First-principles data

We ran r2SCAN on LaPtAlGe2 (I4mm) and found that its plasma energy is 5.01 eV, its Fermi-surface rms average of vF is 7.05 ×10⁵ m/s, its resistivity–mean free path product (ρλ) is 14.7 ×10⁻¹⁶ Ω m², its smallest principal plasma frequency is 4.10 eV, its maximum plasma frequency is 5.41 eV and its ρ0λ along the best axis is 12.7 ×10⁻¹⁶ Ω m².

When TaWSi (Pnma) is calculated with r2SCAN, the imaginary part of the interband dielectric function at 0.5 eV is 100, the imaginary part of the interband dielectric function at 0.75 eV is 59, the imaginary part of the interband dielectric function at 1 eV is 39, the imaginary part of the interband dielectric function at 1.25 eV is 26, the imaginary part of the interband dielectric function at 1.5 eV is 22 and the imaginary part of the interband dielectric function at 2 eV is 20.

When L21 TiMnRh2 is calculated with r2SCAN (remark: metallic, and in good metals electrons carry most of the heat), the B/G is 2.34, the longitudinal acoustic velocity is 5.90 km/s, the transverse wave speed cT is 3.08 km/s, the vm is 3.44 km/s, the Debye temperature is 422 K and the minimum lattice contribution to the thermal conductivity is 1.1 W/(m·K).

We ran r2SCAN+U+rVV10 on triclinic MgV6O5F19 (P1, no. 1) and found that its hole density-of-states effective mass is 12 m₀, its effective density of states for holes at T = 300 K is 1e+21 per cm³ and its separation of the two highest valence bands in the VBM spin channel is 0.02 eV.

We ran r2SCAN on orthorhombic NbRh2Au (Pmmn, no. 59) and found that its plasma energy is 3.65 eV, its Fermi-surface rms average of vF is 3.61 ×10⁵ m/s, its resistivity–mean free path product (ρλ) is 14.7 ×10⁻¹⁶ Ω m², its smallest principal plasma frequency is 3.01 eV, its maximum plasma frequency is 4.11 eV and its ρ0λ along the best axis is 11.4 ×10⁻¹⁶ Ω m².

When monoclinic C6H6CuIN2O (P21/c, no. 14) is calculated with r2SCAN+rVV10, the average volume of copper atoms by Bader partitioning is 14.1 Å³, the average volume of carbon atoms by Bader partitioning is 10.1 Å³, the average volume of oxygen atoms by Bader partitioning is 16.4 Å³, the average volume of nitrogen atoms by Bader partitioning is 13.7 Å³, the average volume of hydrogen atoms by Bader partitioning is 5.3 Å³ and the average volume of iodine atoms by Bader partitioning is 41.7 Å³.

When BaZn2Bi2 (Pnma) is calculated with r2SCAN+rVV10, the D(EF) with spin-orbit interaction is 0.05 per eV per atom.

When tetragonal Au5GaSn (P4/mmm, no. 123) is calculated with r2SCAN, the E_form is -0.01 eV/atom.

When cubic LaRuP (P213, no. 198) is calculated with r2SCAN, the La 5d contribution to N(EF) in states per eV per La atom is 0.34, the La 4f contribution to N(EF) in states per eV per La atom is 0.050, the Ru 4d contribution to N(EF) in states per eV per Ru atom is 0.49 and the P 3p contribution to N(EF) in states per eV per P atom is 0.19.

When triclinic Li4V3(CO3)6 (P-1, no. 2) is calculated with r2SCAN+U, the V 3d contribution to N(EF) in states per eV per V atom is 1.72, the C 2p contribution to N(EF) in states per eV per C atom is 0.031 and the O 2p contribution to N(EF) in states per eV per O atom is 0.032.

We ran r2SCAN on Mg5Ni (Pmma) and found that its average volume of magnesium atoms by Bader partitioning is 13.5 Å³ and its average volume of nickel atoms by Bader partitioning is 51.5 Å³.

When monoclinic Pd8InTe2 (C2/m, no. 12) is calculated with r2SCAN, the 5s orbital population per Te atom (occupied states) is 1.7, the centre of gravity of the occupied Te 5s states with respect to the Fermi energy is -12.42 eV, the 5p orbital population per Te atom (occupied states) is 3.9 and the centre of gravity of the occupied Te 5p states with respect to the Fermi energy is -4.78 eV.